Calculated properties

PS (space group C2/c, monoclinic) / PET-MAD-S 1.6+D3(BJ) (machine-learned potential) (remark: doubtful: it relaxed to a cell whose proportions differ from the given one's by over 8%; without LO-TO splitting) / highest-frequency Γ mode without LO–TO splitting 458 1/cm
SrAl2C2 (space group P-3m1, trigonal) / LDA (remark: without LO-TO splitting) / highest-frequency Γ mode without LO–TO splitting 573 1/cm
SrCaNCl (space group R3m) / r2SCAN (remark: without LO-TO splitting) / highest-frequency Γ mode without LO–TO splitting 418 1/cm
NaNbS2 (space group P-6m2) / PBEsol (remark: without LO-TO splitting) / highest-frequency Γ mode without LO–TO splitting 416 1/cm
CuC4N3 (space group Ima2, orthorhombic) / rVV10 (remark: without LO-TO splitting) / highest-frequency Γ mode without LO–TO splitting 2221 1/cm
LiTlZrF6 (space group P312, trigonal), lattice fixed to that of LiTlTiF6 / HSE06 (remark: without LO-TO splitting) / highest-frequency Γ mode without LO–TO splitting 592 1/cm
Sr2AlVO6 (space group Fm-3m, cubic) / LDA (remark: without LO-TO splitting) / highest-frequency Γ mode without LO–TO splitting 834 1/cm
NaAg4Cl5 (space group I4/mmm, tetragonal), +1.5% uniaxial deformation along [001], cell otherwise fixed / HSE06 (remark: without LO-TO splitting) / highest-frequency Γ mode without LO–TO splitting 181 1/cm